First-principles data

We ran r²SCAN on a Ti atom occupying a vanadium lattice site (Ti_V) (next to 4 Mo, 4 Pd and 6 V) in tetragonal PdMo₂V₃ (P4/mmm) (1 out of 12) and found that its density of states within about 0.4 eV of the Fermi level is 0.902 states/eV per atom.
We ran vdW-DF2 on an As atom occupying a Si lattice site (As_Si) in tetragonal Ag₃SiTe₄ (I4̄2m) (1 out of 5) and found that its density of states within about 0.4 eV of the Fermi level is 0.507 states/eV per atom.
When tetragonal Ni₄Cu₄Ru (I4/mmm) is calculated with HSE06, the density of states within about 0.4 eV of the Fermi level is 0.311 states/eV per atom, the spin polarisation near the Fermi level is -27.28 %, the largest spin moment on one atom is 1.735 μB and the energy of mixing from RuNi8 and RuCu8 in the I4/mmm structure is 14.53 meV/atom.
We ran r²SCAN on a neutral B interstitial in La3W2N6 (I4/mmm) (33-atom cell) and found that its density of states within about 0.4 eV of the Fermi level is 0.253 states/eV per atom.
When a neutral Ir-on-Pt antisite (Ir_Pt) (site 2 of 2) in tetragonal Pt₅IrLa₈ (I4̄) (28 atoms per supercell) is calculated with vdW-DF-C09, the density of states within about 0.4 eV of the Fermi level is 0.838 states/eV per atom.
We ran optB88-vdW on a neutral N interstitial defect (Nᵢ) in orthorhombic RhMgSi₂ (Cmcm) (32 atoms per supercell) and found that its density of states within about 0.4 eV of the Fermi level is 0.263 states/eV per atom.
We ran LDA on an Au atom occupying a Pt lattice site (Au_Pt) (site 2 of 2) in D0a Pt₃Nb (1 out of 24) and found that its density of states within about 0.4 eV of the Fermi level is 0.585 states/eV per atom.
We ran r²SCAN on Mn substituting for Ni in ZrNiCuZn (F-43m) (1 in 8) and found that its density of states within about 0.4 eV of the Fermi level is 0.659 states/eV per atom, its spin polarisation near the Fermi level is -2.45 %, its net spin moment of the cell is 3.415 μB and its largest spin moment on one atom is 3.972 μB.